Computed values

With r²SCAN, we obtain for Zn3CuNiSb3 in No. 156 a calculated density of 7.49 g/cm3, a ΔE vs. competing phases of 71 meV per atom, a cohesive energy of 2.66 eV/atom and a density of states at the Fermi level of 0.39 per eV per atom. With GGA-PBE, we obtain for Sn2Nb5Zr in No. 115 a calculated density of 8.51 g/cm3, a ΔE vs. competing phases of 62 meV per atom, a cohesive energy of 6.11 eV/atom and a density of states at the Fermi level of 1.58 per eV per atom. In experiments on NaOH (Cmcm), the density is 2.03 g/cm³ and the cohesive energy is 999.75 kJ/mol (298 K). With GGA-PBE, we obtain for sodium hydroxide in No. 91 a calculated density of 1.74 g/cm3, a ΔE vs. competing phases of 10 meV per atom and a cohesive energy of 3.47 eV/atom. With r²SCAN+U, we obtain for Mn3LiO2F3 in No. 5 a calculated density of 4.02 g/cm3. Calculations on WCrB4 in P6/mmm with r²SCAN yield a calculated density of 9.25 g/cm3, a cohesive energy of 6.30 eV/atom and a density of states at the Fermi level of 0.24 per eV per atom. Calculations on VRh2Sb in No. 139 with r²SCAN yield a calculated density of 10.33 g/cm3, a ΔE vs. competing phases of 3 meV per atom, a cohesive energy of 5.00 eV/atom and a density of states at the Fermi level of 0.14 per eV per atom. In the lab, MgGeO3 (ilmenite, R-3) shows a density of 4.97 g/cm³. Calculations on LiNbO3-type magnesium metagermanate with r²SCAN yield a calculated density of 5.09 g/cm3 and a cohesive energy of 5.09 eV/atom. Calculations on In2P2O7 in R-3 with r²SCAN+U yield a calculated density of 3.28 g/cm3 and a ΔE vs. competing phases of 99 meV per atom. Calculations on NiCuLiF6 in No. 102 with r²SCAN+U yield a calculated density of 4.30 g/cm3. Calculations on KP4N7 in No. 62 with r²SCAN yield a calculated density of 3.07 g/cm3 and a cohesive energy of 4.64 eV/atom. Calculations on CoRh3S8 in R-3 with r²SCAN yield a calculated density of 5.60 g/cm3, a cohesive energy of 4.22 eV/atom and a density of states at the Fermi level of 0.469 per eV per atom. Calculations on Mo3Ru3H4 in P3m1 with r²SCAN yield a calculated density of 10.43 g/cm3, a ΔE vs. competing phases of -6 meV per atom, a cohesive energy of 4.54 eV/atom and a density of states at the Fermi level of 0.42 per eV per atom.